Calculated properties

RhSi (#62), bound O–vacancy pair, with the vacancy on the Rh site,, nearest neighbors of O: 3 Si by r²SCAN (remark: rough, from a coarse k-mesh) → defect relaxation volume 0.0 Å^3
ordered Ga₀.₁₂₅Al₀.₈₇₅N (#8), interstitial ruthenium, atomically ordered alloy by HSE06 → minimum Ru–N interatomic distance in charge state +3 2.01 Å, minimum Ru–N interatomic distance in charge state +2 2.15 Å, minimum Ru–N interatomic distance in charge state +1 2.14 Å, minimum Ru–N interatomic distance in charge state 0 2.02 Å, minimum Ru–N interatomic distance in charge state -1 2.00 Å, minimum Ru–N interatomic distance in charge state -2 2.07 Å
SF₆ adsorbed on the bare (111) facet of Rh, intact molecule, surface coverage 1.01 nm^-2 by rev-vdW-DF2 (remark: the same calculation in r2SCAN+rVV10 missed its lab check; at best metastable, as a reacted form is lower in r2SCAN+rVV10) → adsorption energy E_ads (negative = exothermic) -0.20 eV
a-HfO₂ on monolayer WS₂, Hf atom (bonded to 8 O at 2.06 to 2.30 Å; 5.7 Å into the amorphous HfO2 from the interface) in a stack by HSE06 on HSE06+D3(BJ) geometries (remark: one small model of the interface) → ground-state Hf partial charge from intrinsic atomic orbitals 1.53 e
reaction Al(CH₃)₃I* + TaI₄* → Al(CH₃)₂I* + Ta(CH₃)I₄* on the Al-terminated Al₃Ta(110) surface by RPBE//rev-vdW-DF2 (remark: only an estimate, as no saddle converged; further bonds break past the saddle) → transition-state energy relative to the separately adsorbed reactants 1.50 eV
the gas-phase ion-pair formation e⁻ + HfCl(NH2) → Hf(NH2)⁺ + Cl⁻ + e⁻ by CCSD(T)//ωB97X-D3(BJ) (remark: not checked against measurements; the spin-orbit correction may lower a closed shell slightly too much) → 0 K thermochemical threshold energy 8.03 eV
clean (110) surface of tungsten, reaction MoOCl4 → MoOCl3* + Cl* at a full inhibitor layer of butylphosphonic acid (bound by BuPO3H2 → PC4H10O3* + ½ H2; 5.4 per nm²), less one molecule per cell,, at a gas pressure of 10 Pa, in a 1.48 nm² simulation cell by transition-state theory on r2SCAN+rVV10 (remark: not checked against measurements; a product has no bond to the surface, and might desorb; each molecule is taken to wait as the bound ion; the adsorbed precursor is ionized, so this holds only at about one per cell; the inhibitors move aside, over an unknown barrier; the product can fall back, so it assumes a further step that takes 1 s; the reference layer relaxed to a lower form; with estimated vibrations) → base-10 logarithm of the per-site net rate in s⁻¹ at 250 °C, assuming no competing reactions 2.2, base-10 logarithm of the per-site net rate in s⁻¹ at 400 °C, assuming no competing reactions 1.4, base-10 logarithm of the per-site net rate in s⁻¹ at 550 °C, assuming no competing reactions 0.9
underdense amorphous InGaZnO₄ of density 4.75 g/cm³, O atom (bonded to 2 Ga and 1 Zn at 1.89 to 1.96 Å), sample 5, generated by quenching, no defect introduced by r2SCAN with semicore states (remark: such values missed their lab check; a learned potential made the glass) → ¹⁷O C_Q 3.26 MHz
clean monoclinic HfO₂(-111) slab, C atom (bonded to 2 H, C and Ga; C-C 1.53 Å, C-Ga 2.00 Å) of intact adsorbed GaEt3, at a coverage of 0.76/nm² by r2SCAN on r2SCAN+rVV10 geometries → ground-state Bader charge of C -0.27 e, Bader charge on core-ionised C, counting the hole's positive charge -1.12 e, extra electrons in the adsorbate's Bader volumes with the core hole relative to the ground state (overestimate of charge transfer) 0.13
the gas-phase dissociative electron attachment e⁻ + WO2Cl → WOCl⁻ + O by PBE0-D3(BJ)//ωB97X-D3(BJ) (remark: not checked against measurements; a ground state's spin is unsure) → 0 K thermochemical threshold energy 5.27 eV
adsorbed H₂S on hydroxylated alpha-Al₂O₃(0001), 15.3 bridging OH/nm², intact molecule, surface coverage 0.73 nm^-2 by r2SCAN+rVV10 (remark: not checked against measurements) → adsorption energy E_ads (negative = exothermic) -0.44 eV
clean NiAl(110), I atom (in I3Ti; bonded to Ti, and to Ni of the surface) of reacted TiI4 (split into I3Ti (on Ni) and I (on Al and Ni)), at a coverage of 1.08/nm² by PBEsol ΔSCF on r2SCAN+rVV10 geometries (remark: not checked against measurements; other products may be lower) → core-level I 3d5/2 binding-energy shift (relative to I bonded to Ti in gaseous titanium tetraiodide, after adding the adsorbate-free surface's work function) -1.54 eV
wurtzite BeO, indium substituting for beryllium, charge state -1, free-carrier scattering neglected, defect concentration 1 × 10²⁰ cm⁻³ by PBEsol (partly with r2SCAN force constants) + T-matrix and Boltzmann transport (remark: the same calculation in r2SCAN missed its lab check on dopants that give free carriers; the defect's scattering is probably a little low; from a small supercell, whose images affect the defect strongly) → κ_lat perpendicular to c at 300 K 105 W m-1 K-1, c-axis lattice thermal conductivity κL at 300 K 117 W m-1 K-1
fragmentation of an isolated CoCl₂(NH₃) molecule into CoCl₂⁻ and NH₃ upon electron attachment by r2SCAN-D4//ωB97X-D3(BJ) (remark: not checked against measurements) → 0 K thermochemical threshold energy -1.43 eV
SiH4 adsorbed on fluorinated anatase TiO2(001), with 4.7 terminal F per nm², intact molecule, surface coverage 0.78 nm^-2 by r2SCAN+rVV10 (remark: not checked against measurements; the real surface's reconstruction is left out) → adsorption energy E_ads (negative = exothermic) -0.24 eV
parallel bilayer of H-MoTe2 with its upper layer shifted 1/6 of the cell's long diagonal from AbA AbA stacking, at -1% biaxial strain, sites lettered from the bottom, anions in capitals, AbA BcB is at 1/3 by r2SCAN+rVV10 (remark: not checked against measurements) → relative stacking energy (AbA BcB set to zero) 50.20 meV per unit cell, vertical separation between the closest atomic planes of neighboring layers 3.991 Å, electrostatic potential difference (vacuum above minus vacuum below) -7.6 mV
t-ZrO₂:Sr (P42/nmc) with 3.12% Sr on the cation sublattice and 1.56% charge-compensating V_O on the O sublattice, Zr₃₁SrO₆₃ SQS supercell, one configuration, matched to the polar phase's (001) plane at -1% biaxial strain, own lowest-energy orientation by PBEsol (remark: the same calculation in r2SCAN+rVV10 missed its lab check) → mean static dielectric constant at fixed strain 50.6, static ε^S33 in the film frame, with the fourfold axis in the film plane 68.4, minimum principal static dielectric constant (clamped, constant strain) 22.1, intermediate principal value of the clamped static dielectric tensor 55.4, largest principal low-frequency dielectric constant, clamped (fixed strain) 74.4
perovskite-type CaTiO₃ in which hafnium replaces 1 of the titanium atoms in 8 formula units, stress-free, space group P1, pseudocubic axes a ≤ b ≤ c by PBEsol (remark: the same calculation in PBEsol on the r2SCAN+rVV10 structure missed its lab check) → high-frequency dielectric constant along a 5.86, clamped-ion permittivity along the b axis 5.87, ε∞ along c 5.82
ZnTe (#216), interstitial sodium, under the most favourable growth conditions for the dopant, Δμ_Na = -1.13 eV relative to the elemental phase by r2SCAN+rVV10 with HSE06 band edges + a hydrogenic model with r2SCAN's band mass (remark: a lower state may be missing; not checked against measurements) → formation energy in the 0 charge state with the Fermi level at the valence band maximum 2.10 eV
rutile-type TiO₂ with 1 substitutional Mg on the Ti sublattice and 1 vacancy on the O sublattice per 12-formula-unit cell, lowest-energy ordering sampled, stress-free Pm structure by PBEsol (remark: not checked against measurements) → frequency of the lowest optical mode at Γ in the 35-atom cell without LO-TO splitting 36 cm^-1, highest Γ-point optical phonon frequency (35-atom cell, without LO-TO splitting) 858 cm^-1
reaction Al(N(CH3)2)3(g) + IrF6(g) + 3/2 H2(g) → IrAl(s) + 3 CH3NCH2(g) + 6 HF(g) by ωB97M-V with measured sublimation enthalpies and rev-vdW-DF2's formation energy of the solid (remark: this method missed its lab check) → enthalpy change of the reaction at 298 K -5.06 eV
germanium-doped tetragonal-phase ZrO₂ (P42/nmc), doping level 12.5% of cation sites, fully relaxed Zr₂₈Ge₄O₆₄ supercell, one special quasi-random structure by r²SCAN (remark: not checked against measurements; the tetragonal cell is distorted, and is tetragonal only on average) → orientationally averaged ε∞ 4.94
zinc-blende AlAs (#216), hafnium substituting for aluminum, atoms exchanged with reservoirs of the pure elements by r2SCAN with HSE06 band edges (remark: not checked against measurements) → formation energy with the Fermi level at midgap 0.75 eV, ground-state defect charge for EF − EV = Eg/2 1 e
Be(Hf) substitutional point defect at the 180° domain wall with (010) wall plane in FE orthorhombic Pca2_1 Hf₀.₅Zr₀.₅O₂, cations ordered in alternating (001) layers, Pbca-type wall reversing the tetragonal pattern but keeping polar-layer registry, q = -2 defect on the (0, 0, 0) site of the paraelectric parent cell, one per 53 Å² of wall by HSE06 on r2SCAN+rVV10 geometries (remark: not checked against measurements; the two domains differ here, though by symmetry they shouldn't; uncorrected for its images' field, which can attract the wall) → defect–domain-wall binding energy (positive = attractive) 0.011 eV, absolute domain-to-domain energy difference of the defect 0.012 eV